DFT results

| compound | space group | system | theory | relative coherence contribution to the lattice thermal conductivity at room temperature (BTE, machine-learned potential) [%] | fractional four-phonon scattering rate Γ4/Γ_tot of heat-carrying phonons at room temperature from the Boltzmann transport equation (BTE) using an ML interatomic potential [%] | MLIP-BTE mean free path Λ50 at 50% thermal conductivity accumulation at room temperature [nm] |
|---|---|---|---|---|---|---|
| Be2N2Zn | R-3m | temperature: 300 | Boltzmann equation in PET-MAD, on a structure that the potential relaxed and DFT didn't | 0.0 | 5 | 43.7 |
| BeF4Mg | I4_1/a | temperature: 300 | Boltzmann equation in PET-MAD, on a structure that the potential relaxed and DFT didn't | 22 | 14 | 2.2 |
| GePtS | Pca2_1 | temperature: 300 | Boltzmann equation in PET-MAD, on a structure that the potential relaxed and DFT didn't | 0.0 | 3 | 136.8 |
| GeN4TiZn2 | I-4 | temperature: 300 | Boltzmann equation in PET-MAD, on a structure that the potential relaxed and DFT didn't | 0.0 | 3 | 216.7 |